Simulation summary

According to ωB97M-V/SMD//B3LYP-D4, the aqueous cleavage of the Si-O bond of Si(OH)3-OPO(OH)2 (a cluster model of phosphosilicate glass) by F⁻ (3 extra explicit H2O, [etchant] = 1 M, associative pathway) (remark: this method missed its lab check; the change with temperature is unreliable) has a free energy of activation ΔG_act (80 °C, max. rise from reactants or any prior minimum) of 29.0 kJ mol⁻¹ and a log10 of the Eyring rate constant per bond (s⁻¹) at 80 °C and 1 M etchant of 8.6.
According to ωB97M-V/SMD//B3LYP-D4, the aqueous cleavage of the Si-N bond of Si(OSiH3)2(NH2)-NHSiH3 (a cluster model of silicon oxynitride) by F⁻ (3 further explicit waters, etchant at 1 mol/L, associative path) (remark: this method missed its lab check; the change with temperature is unreliable; ωB97M-V's Si-N barriers are far below those from measured etch rates) has a free energy of activation ΔG_act (80 °C, max. rise from reactants or any prior minimum) of 95.6 kJ mol⁻¹ and a log10 of the Eyring rate constant per bond (s⁻¹) at 80 °C and 1 M etchant of -1.3.
At the ωB97M-V/SMD//B3LYP-D4 level, Si–O bond cleavage in Si(OH)₂F-OSi(OH)₃ (a cluster model of SiO₂) by H₂F₃⁻ in aqueous solution (3 extra explicit H2O, [etchant] = 1 M, associative pathway) (remark: this method missed its lab check; the change with temperature is unreliable) shows a free energy of activation ΔG_act (80 °C, max. rise from reactants or any prior minimum) of 32.9 kJ mol⁻¹ and a log10 of the Eyring rate constant per bond (s⁻¹) at 80 °C and 1 M etchant of 8.0.
At the ωB97M-V/SMD//B3LYP-D4 level, the wet-etch step in which HBr in water breaks the Al-O bond of the Al₂O₃ cluster model Al(OH)₂(H₂O)-OAl(OH)₂(H₂O) (explicit solvation by 3 extra waters, 1 molar etchant in preassociated form, direct channel, not via an adduct) (remark: this method missed its lab check; the change with temperature is unreliable; the metal has fewer neighbors than in many solids, so may react far more easily than its film; the metal may hold too few waters; ωB97M-V's barriers on metals are below measured ones; forms with a further bridge, which can be much lower, were left out) shows a free energy of activation ΔG_act (80 °C, max. rise from reactants or any prior minimum) of 49.9 kJ mol⁻¹ and a log10 k (Eyring, per bond, k in s⁻¹, 80 °C, 1 M preassociated etchant) of 5.5.
At the ωB97M-V/SMD//B3LYP-D4 level, the aqueous oxidation of the Ge-Sn bond of GeH3-SnH3 (a cluster model of GeSn) by H2O2 (3 further explicit waters, etchant at 1 mol/L, one-step oxidation) (remark: this method missed its lab check; the change with temperature is unreliable) shows a free energy of activation ΔG_act (80 °C, max. rise from reactants or any prior minimum) of 167.4 kJ mol⁻¹ and a log10 of the Eyring rate constant per bond (s⁻¹) at 80 °C and 1 M etchant of -11.9.
According to ωB97M-V/SMD//B3LYP-D4, the reaction in water of the HF₂⁻ anion with the silicon nitride model compound Si(NHSiH₃)₃-NH₂ to break the Si–N bond (3 extra explicit H2O, [etchant] = 1 M, associative pathway) (remark: this method missed its lab check; the change with temperature is unreliable; ωB97M-V's Si-N barriers are far below those from measured etch rates) has a free energy of activation ΔG_act (80 °C, max. rise from reactants or any prior minimum) of 45.7 kJ mol⁻¹ and a log10 of the Eyring rate constant per bond (s⁻¹) at 80 °C and 1 M etchant of 6.1.
At the ωB97M-V/SMD//B3LYP-D4 level, the aqueous cleavage of the Ge-Si bond of Ge(SiH3)(OH)2-SiH3 (a cluster model of SiGe) by NH2O⁻ (3 further explicit waters, etchant at 1 mol/L, associative path) (remark: this method missed its lab check; the change with temperature is unreliable; ωB97M-V's barriers for Ge and SiGe are far above those from measured etch rates) shows a free energy of activation ΔG_act (80 °C, max. rise from reactants or any prior minimum) of 82.3 kJ mol⁻¹ and a log10 of the Eyring rate constant per bond (s⁻¹) at 80 °C and 1 M etchant of 0.7.
According to ωB97M-V/SMD//B3LYP-D4, the aqueous cleavage of the Sn-O bond of Sn(OH)3-OGa(OH)2(H2O) (a cluster model of an oxide of In, Ga, Zn or Sn, such as IGZO or ITO) by F⁻ (3 further explicit waters, etchant at 1 mol/L, a path on which the metal first binds the new group) (remark: this method missed its lab check; the change with temperature is unreliable; the metal has fewer neighbors than in many solids, so may react far more easily than its film; the metal may hold too few waters; ωB97M-V's barriers on metals are below measured ones; forms with a further bridge, which can be much lower, were left out) has a free energy of activation ΔG_act (80 °C, max. rise from reactants or any prior minimum) of 48.1 kJ mol⁻¹ and a log10 of the Eyring rate constant per bond (s⁻¹) at 80 °C and 1 M etchant of 5.8.
According to ωB97M-V/SMD//B3LYP-D4, the aqueous oxidation of the Si-Si bond of SiH-Si at a corner of a ten-atom cage cut from silicon and capped with H, as on a (111) face (a cluster model of silicon) by HO2⁻ (reactants plus 3 explicit H2O, etchant conc. 1 M, multistep oxidative route) (remark: this method missed its lab check; the change with temperature is unreliable) has a free energy of activation ΔG_act (80 °C, max. rise from reactants or any prior minimum) of 55.6 kJ mol⁻¹ and a log10 of the Eyring rate constant per bond (s⁻¹) at 80 °C and 1 M etchant of 4.6.
At the ωB97M-V/SMD//B3LYP-D4 level, rupture of the silicon–carbon bond of the low-k organosilicate model compound SiF₃-CH₃ by the F⁻ anion in an aqueous medium (2 extra explicit H2O, [etchant] = 1 M, associative pathway) (remark: this method missed its lab check; the change with temperature is unreliable) shows a free energy of activation ΔG_act (80 °C, max. rise from reactants or any prior minimum) of 131.7 kJ mol⁻¹ and a log10 of the Eyring rate constant per bond (s⁻¹) at 80 °C and 1 M etchant of -6.6.
According to ωB97M-V/SMD//B3LYP-D4, Si–O bond cleavage in Si(OSiH₃)₂F-OSiH₃ (a cluster model of SiO₂) by HF₂⁻ in aqueous solution (3 extra explicit H2O, [etchant] = 1 M, associative pathway) (remark: this method missed its lab check; the change with temperature is unreliable; B3LYP-D4 and ωB97M-V disagree, so the saddle may be misplaced) has a free energy of activation ΔG_act (80 °C, max. rise from reactants or any prior minimum) of 56.4 kJ mol⁻¹ and a log10 of the Eyring rate constant per bond (s⁻¹) at 80 °C and 1 M etchant of 4.5.
At the ωB97M-V/SMD//B3LYP-D4 level, the aqueous cleavage of the Sc-N bond of Sc(OH)2(H2O)-NHSc(OH)2(H2O) (a cluster model of ScN) by H3PO4 (3 further explicit waters, etchant at 1 mol/L, a path on which the metal first binds the new group) (remark: this method missed its lab check; the change with temperature is unreliable; rough, as its top isn't a saddle; the metal has fewer neighbors than in many solids, so may react far more easily than its film; the metal may hold too few waters; ωB97M-V's barriers on metals are below measured ones; forms with a further bridge, which can be much lower, were left out) shows a free energy of activation ΔG_act (80 °C, max. rise from reactants or any prior minimum) of 54.4 kJ mol⁻¹, a log10 of the Eyring rate constant per bond (s⁻¹) at 80 °C and 1 M etchant of 4.8, a free energy of activation ΔG_act (160 °C, max. rise from reactants or any prior minimum) of 54.7 kJ mol⁻¹ and a log10 of the Eyring rate constant per bond (s⁻¹) at 160 °C and 1 M etchant of 6.4.
At the ωB97M-V/SMD//B3LYP-D4 level, the reaction in water of the OH⁻ anion with the silicon nitride model compound Si(NH₂)₂F-NH₂ to break the Si–N bond (3 extra explicit H2O, [etchant] = 1 M, associative pathway) (remark: this method missed its lab check; the change with temperature is unreliable; ωB97M-V's Si-N barriers are far below those from measured etch rates) shows a free energy of activation ΔG_act (80 °C, max. rise from reactants or any prior minimum) of 75.6 kJ mol⁻¹ and a log10 of the Eyring rate constant per bond (s⁻¹) at 80 °C and 1 M etchant of 1.7.
At the ωB97M-V/SMD//B3LYP-D4 level, Si(OH)₃–OSi(OH)₃ + H2O (aqueous Si–O cleavage, SiO₂ cluster model) (extra explicit H2O: 3, medium: pure water, mechanism: associative) (remark: this method missed its lab check; the change with temperature is unreliable) shows a free energy of activation ΔG_act (80 °C, max. rise from reactants or any prior minimum) of 93.4 kJ mol⁻¹, a base-10 logarithm of the per-bond Eyring rate (s⁻¹) in neat water at 80 °C of -0.9, a free energy of activation ΔG_act (160 °C, max. rise from reactants or any prior minimum) of 110.1 kJ mol⁻¹ and a base-10 logarithm of the per-bond Eyring rate (s⁻¹) in neat water at 160 °C of -0.3.
According to ωB97M-V/SMD//B3LYP-D4, W–O bond cleavage in WO₂(OH)-OWO₂OH (WO₃ cluster model) by HO₂⁻ in aqueous solution with the anion's O–O bond left intact (3 additional explicit water molecules, 1 M etchant, pathway in which the metal first binds the incoming group) (remark: this method missed its lab check; the change with temperature is unreliable; rough, as its top isn't a saddle; the metal has fewer neighbors than in many solids, so may react far more easily than its film; the metal may hold too few waters; ωB97M-V's barriers on metals are below measured ones; forms with a further bridge, which can be much lower, were left out) has a free energy of activation ΔG_act (80 °C, max. rise from reactants or any prior minimum) of 27.5 kJ mol⁻¹ and a log10 of the Eyring rate constant per bond (s⁻¹) at 80 °C and 1 M etchant of 8.8.
At the ωB97M-V/SMD//B3LYP-D4 level, Si-Si scission by NH₃(aq) (Si model cluster: Si(SiH₃)F₂-SiH₃) (3 extra explicit H2O, [etchant] = 1 M, associative pathway) (remark: this method missed its lab check; the change with temperature is unreliable) shows an overall free-energy barrier ΔG‡ (80 °C, largest climb from the reactants or any earlier minimum, even an off-pathway one) of 108.3 kJ mol⁻¹ and a log10 of the Eyring rate constant per bond (s⁻¹) at 80 °C and 1 M etchant of -3.2.
At the ωB97M-V/SMD//B3LYP-D4 level, the aqueous cleavage of the Ge-O bond of GeH2(GeH3)-OH (a cluster model of germanium) by HF with H3O⁺ (associative mechanism, 3 additional explicit waters, preformed etchant complex at 1 mol/L) (remark: this method missed its lab check; the change with temperature is unreliable; rough, as its top isn't a saddle) shows a free energy of activation ΔG_act (80 °C, max. rise from reactants or any prior minimum) of 23.8 kJ mol⁻¹ and a log10 k (Eyring, per bond, k in s⁻¹, 80 °C, 1 M preassociated etchant) of 9.3.
At the ωB97M-V/SMD//B3LYP-D4 level, aqueous Si-N bond rupture in the Si(OSiH₃)(NH₂)₂-NHSiH₃ cluster model of Si oxynitride with HF as the etching species (3 extra explicit H2O, [etchant] = 1 M, associative pathway) (remark: this method missed its lab check; the change with temperature is unreliable; probably overstates the barrier, as another protonated group would leave first; ωB97M-V's Si-N barriers are far below those from measured etch rates) shows a free energy of activation ΔG_act (80 °C, max. rise from reactants or any prior minimum) of 68.4 kJ mol⁻¹ and a log10 of the Eyring rate constant per bond (s⁻¹) at 80 °C and 1 M etchant of 2.7.
At the ωB97M-V/SMD//B3LYP-D4 level, Si–N bond cleavage in Si(NH₂)₃-N(SiH₃)₂ (a silicon nitride cluster model) by HF₂⁻ with NH₄⁺ in aqueous solution (associative mechanism, 3 additional explicit waters, preformed etchant complex at 1 mol/L) (remark: this method missed its lab check; the change with temperature is unreliable; probably overstates the barrier, as another protonated group would leave first; a lower path may exist; ωB97M-V's Si-N barriers are far below those from measured etch rates) shows an overall free-energy barrier ΔG‡ (80 °C, largest climb from the reactants or any earlier minimum, even an off-pathway one) of 102.8 kJ mol⁻¹ and a log10 k (Eyring, per bond, k in s⁻¹, 80 °C, 1 M preassociated etchant) of -2.3.
According to ωB97M-V/SMD//B3LYP-D4, the aqueous cleavage of the Si-O bond of Si(OH)3-OAl(OH)3⁻ (a cluster model of a silicate of Al) by HF with H3O⁺ (associative mechanism, 3 additional explicit waters, preformed etchant complex at 1 mol/L) (remark: this method missed its lab check; the change with temperature is unreliable; the metal has fewer neighbors than in many solids, so may react far more easily than its film; the metal may hold too few waters; forms with a further bridge, which can be much lower, were left out) has a free energy of activation ΔG_act (80 °C, max. rise from reactants or any prior minimum) of 51.2 kJ mol⁻¹ and a log10 k (Eyring, per bond, k in s⁻¹, 80 °C, 1 M preassociated etchant) of 5.3.
At the ωB97M-V/SMD//B3LYP-D4 level, the aqueous cleavage of the Hf-O bond of Hf(OH)3-OAl(OH)2(H2O) (a cluster model of doped or mixed HfO2) by OH⁻ (hydrolysis reaction, 3 additional explicit waters, etchant concentration 1 mol/L) (remark: this method missed its lab check; the change with temperature is unreliable; the metal has fewer neighbors than in many solids, so may react far more easily than its film; the metal may hold too few waters; ωB97M-V's barriers on metals are below measured ones; forms with a further bridge, which can be much lower, were left out) shows a free energy of activation ΔG_act (80 °C, max. rise from reactants or any prior minimum) of 47.6 kJ mol⁻¹ and a log10 of the Eyring rate constant per bond (s⁻¹) at 80 °C and 1 M etchant of 5.8.
According to ωB97M-V/SMD//B3LYP-D4, the aqueous oxidation of the Si-Si bond of SiH2(OH)-SiH(SiH3)2 (a cluster model of silicon) by HO2⁻ (3 further explicit waters, etchant at 1 mol/L, multistep oxidation) (remark: this method missed its lab check; the change with temperature is unreliable) has a free energy of activation ΔG_act (80 °C, max. rise from reactants or any prior minimum) of 29.5 kJ mol⁻¹ and a log10 of the Eyring rate constant per bond (s⁻¹) at 80 °C and 1 M etchant of 8.5.
According to ωB97M-V/SMD//B3LYP-D4, the aqueous cleavage of the Si-O bond of Si(OH)3-OAl(OH)3⁻ (a cluster model of a silicate of Al) by H3PO4 (3 extra explicit H2O, [etchant] = 1 M, associative pathway) (remark: this method missed its lab check; the change with temperature is unreliable; the metal has fewer neighbors than in many solids, so may react far more easily than its film; the metal may hold too few waters; forms with a further bridge, which can be much lower, were left out) has a free energy of activation ΔG_act (80 °C, max. rise from reactants or any prior minimum) of 72.0 kJ mol⁻¹, a log10 of the Eyring rate constant per bond (s⁻¹) at 80 °C and 1 M etchant of 2.2, a free energy of activation ΔG_act (160 °C, max. rise from reactants or any prior minimum) of 87.3 kJ mol⁻¹ and a log10 of the Eyring rate constant per bond (s⁻¹) at 160 °C and 1 M etchant of 2.4.
According to ωB97M-V/SMD//B3LYP-D4, the aqueous-phase reaction in which peroxyacetic acid oxidizes the Ge-Ge bond of the germanium model cluster GeH(GeH₃)F-GeH₃ (reactants plus 3 explicit H2O, etchant conc. 1 M, multistep oxidative route) (remark: this method missed its lab check; the change with temperature is unreliable; ωB97M-V's barriers for Ge and SiGe are far above those from measured etch rates) has a free energy of activation ΔG_act (80 °C, max. rise from reactants or any prior minimum) of 134.2 kJ mol⁻¹ and a log10 of the Eyring rate constant per bond (s⁻¹) at 80 °C and 1 M etchant of -7.0.
According to ωB97M-V/SMD//B3LYP-D4, the aqueous cleavage of the Si-N bond of Si(NHSiH3)2(OH)-NHSiH3 (a cluster model of silicon nitride) by two HF (3 further explicit waters, etchant at 1 mol/L, its parts already together, associative path) (remark: this method missed its lab check; the change with temperature is unreliable; ωB97M-V's Si-N barriers are far below those from measured etch rates) has a free energy of activation ΔG_act (80 °C, max. rise from reactants or any prior minimum) of 50.5 kJ mol⁻¹ and a log10 k (Eyring, per bond, k in s⁻¹, 80 °C, 1 M preassociated etchant) of 5.4.
At the ωB97M-V/SMD//B3LYP-D4 level, the aqueous cleavage of the Al-O bond of Al(OH)2(H2O)-OAl(OH)2(H2O) (a cluster model of Al2O3) by acetic acid (3 further explicit waters, etchant at 1 mol/L, a path on which the metal first binds the new group) (remark: this method missed its lab check; the change with temperature is unreliable; the metal has fewer neighbors than in many solids, so may react far more easily than its film; the metal may hold too few waters; ωB97M-V's barriers on metals are below measured ones; forms with a further bridge, which can be much lower, were left out) shows a free energy of activation ΔG_act (80 °C, max. rise from reactants or any prior minimum) of 55.1 kJ mol⁻¹ and a log10 of the Eyring rate constant per bond (s⁻¹) at 80 °C and 1 M etchant of 4.7.
At the ωB97M-V/SMD//B3LYP-D4 level, Ge–H bond oxidation by peracetic acid (PAA) in water for the GeH(SiH₃)(OH)-H cluster model of SiGe (one-step oxidation, [etchant] = 1 M, 3 extra explicit H2O) (remark: this method missed its lab check; the change with temperature is unreliable; B3LYP-D4 and ωB97M-V disagree, so the saddle may be misplaced; probably too high, as this functional overestimates saddles with a long O-O bond; ωB97M-V's barriers for Ge and SiGe are far above those from measured etch rates) shows a free energy of activation ΔG_act (80 °C, max. rise from reactants or any prior minimum) of 133.2 kJ mol⁻¹ and a log10 of the Eyring rate constant per bond (s⁻¹) at 80 °C and 1 M etchant of -6.8.
At the ωB97M-V/SMD//B3LYP-D4 level, acid hydrolysis of the Si–O bond in the SiO₂ cluster model Si(OH)₃-OSiH₃ by aqueous H₃O⁺ (2 extra explicit H2O, [etchant] = 1 M, associative pathway) (remark: this method missed its lab check; the change with temperature is unreliable; probably too high, as the hydronium must stay beside the bond) shows a free energy of activation ΔG_act (80 °C, max. rise from reactants or any prior minimum) of 89.5 kJ mol⁻¹, a log10 of the Eyring rate constant per bond (s⁻¹) at 80 °C and 1 M etchant of -0.4, a free energy of activation ΔG_act (160 °C, max. rise from reactants or any prior minimum) of 103.6 kJ mol⁻¹ and a log10 of the Eyring rate constant per bond (s⁻¹) at 160 °C and 1 M etchant of 0.5.
According to ωB97M-V/SMD//B3LYP-D4, the bond-cleaving attack of HF, accompanied by AcOH, on the Si–N bond of the Si3N4 cluster model Si(OH)₃-N(SiH₃)₂ in water (associative mechanism, 3 additional explicit waters, preformed etchant complex at 1 mol/L) (remark: this method missed its lab check; the change with temperature is unreliable; ωB97M-V's Si-N barriers are far below those from measured etch rates) has a free energy of activation ΔG_act (80 °C, max. rise from reactants or any prior minimum) of 76.1 kJ mol⁻¹ and a log10 k (Eyring, per bond, k in s⁻¹, 80 °C, 1 M preassociated etchant) of 1.6.
According to ωB97M-V/SMD//B3LYP-D4, the aqueous cleavage of the Si-H bond of Si(OSiH3)3-H (a cluster model of silicon's native oxide) by acid hydrolysis with H3O⁺ (3 extra explicit H2O, [etchant] = 1 M, associative pathway) (remark: this method missed its lab check; the change with temperature is unreliable; probably too high, as the hydronium must stay beside the bond) has a free energy of activation ΔG_act (80 °C, max. rise from reactants or any prior minimum) of 153.8 kJ mol⁻¹, a log10 of the Eyring rate constant per bond (s⁻¹) at 80 °C and 1 M etchant of -9.9, a free energy of activation ΔG_act (160 °C, max. rise from reactants or any prior minimum) of 171.9 kJ mol⁻¹ and a log10 of the Eyring rate constant per bond (s⁻¹) at 160 °C and 1 M etchant of -7.8.
At the ωB97M-V/SMD//B3LYP-D4 level, Si–H bond cleavage by aqueous HF in Si(OSiH₃)₃-H (a cluster model of the native oxide on Si) (3 extra explicit H2O, [etchant] = 1 M, associative pathway) (remark: this method missed its lab check; the change with temperature is unreliable) shows a free energy of activation ΔG_act (80 °C, max. rise from reactants or any prior minimum) of 94.2 kJ mol⁻¹ and a log10 of the Eyring rate constant per bond (s⁻¹) at 80 °C and 1 M etchant of -1.1.
At the ωB97M-V/SMD//B3LYP-D4 level, the ethylenediamine-assisted Si–O hydrolysis step in the aqueous etching of SiO₂ (modeled by the Si(OSiH₃)F₂-OSiH₃ cluster) (3 extra explicit H2O, [etchant] = 1 M, associative pathway) (remark: this method missed its lab check; the change with temperature is unreliable) shows a free energy of activation ΔG_act (80 °C, max. rise from reactants or any prior minimum) of 52.1 kJ mol⁻¹ and a log10 of the Eyring rate constant per bond (s⁻¹) at 80 °C and 1 M etchant of 5.2.